First-principles data

addition OsO4(g) + HBr(g) → OsO3(OH)Br(g) by transition-state theory with Eckart tunneling on r2SCAN-D4//ωB97X-D3(BJ) (remark: not checked against measurements; may be far slower at low pressure) -> base-10 logarithm of the limiting high-pressure rate constant k_∞ in cm³ molecule⁻¹ s⁻¹ at 100 °C -21.2, base-10 logarithm of the limiting high-pressure rate constant k_∞ in cm³ molecule⁻¹ s⁻¹ at 200 °C -19.4, base-10 logarithm of the limiting high-pressure rate constant k_∞ in cm³ molecule⁻¹ s⁻¹ at 300 °C -18.2, base-10 logarithm of the limiting high-pressure rate constant k_∞ in cm³ molecule⁻¹ s⁻¹ at 400 °C -17.3
WCl6 + AlH(CH3)2 → WHCl5 + Al(CH3)2Cl (gas-phase ligand exchange) by transition-state theory with Eckart tunneling on PW6B95-D3(BJ)//ωB97X-D3(BJ) (remark: not checked against measurements) -> base-10 logarithm of the limiting high-pressure rate constant k_∞ in cm³ molecule⁻¹ s⁻¹ at 400 °C -15.1
oxidative addition reaction Rh(CH2CHCH2)(CO) + HF → RhH(CH2CHCH2)F(CO) in the gas phase by transition-state theory with Eckart tunneling on CCSD(T)//ωB97X-D3(BJ) (remark: the same calculation in ωB97M-V missed its lab check on rates; may be far slower at low pressure; its basis overbinds saddles with such heavy atoms, so the barrier is probably too low) -> base-10 logarithm of the limiting high-pressure rate constant k_∞ in cm³ molecule⁻¹ s⁻¹ at 100 °C -19.0, base-10 logarithm of the limiting high-pressure rate constant k_∞ in cm³ molecule⁻¹ s⁻¹ at 200 °C -17.8, base-10 logarithm of the limiting high-pressure rate constant k_∞ in cm³ molecule⁻¹ s⁻¹ at 300 °C -17.0, base-10 logarithm of the limiting high-pressure rate constant k_∞ in cm³ molecule⁻¹ s⁻¹ at 400 °C -16.3
gas-phase protolysis TaH3Cp2 + HCOOH → TaH2(HCOO)Cp2 + H2 by transition-state theory with Eckart tunneling on ωB97M-V//ωB97X-D3(BJ) (remark: this method missed its lab check on rates) -> base-10 logarithm of the limiting high-pressure rate constant k_∞ in cm³ molecule⁻¹ s⁻¹ at 100 °C -27.9, base-10 logarithm of the limiting high-pressure rate constant k_∞ in cm³ molecule⁻¹ s⁻¹ at 200 °C -25.1, base-10 logarithm of the limiting high-pressure rate constant k_∞ in cm³ molecule⁻¹ s⁻¹ at 300 °C -23.2, base-10 logarithm of the limiting high-pressure rate constant k_∞ in cm³ molecule⁻¹ s⁻¹ at 400 °C -21.8